Crystal & Functional & E$_{rel}$ (start = 0) [eV] \\
\hline
Si: the Si(001) surface with 3 Si added, structure f9e7a1 & PBEsol & 1.12 \\